DFT results

Al₄As₅Ga₄P₃ (space group Pm), +1.6% uniaxial strain parallel to [010]
functional: DFT (PBEsol)
longest P bond length in the first coordination shell: 2.404 Å
mean strain normal to the load axis: -0.382 %

monoclinic nickel diphosphide, +0.8% isotropic strain within the (100) plane
functional: DFT (PBEsol)
longest P bond length in the first coordination shell: 2.238 Å
strain along the (100) plane normal: -0.743 %

α-tungsten diphosphide, +3% uniaxial strain parallel to [001]
functional: DFT (PBEsol)
longest P bond length in the first coordination shell: 2.811 Å
mean strain normal to the load axis: -0.822 %